DFT results

Ir2Co8NiPt (space group C2); PET-OMat-S (machine-learned potential); E_f 0.02 eV per atom
Na2AlVO4 (space group P2/m); DFT-PBEsol (remark: not the ground state); E_f -2.35 eV per atom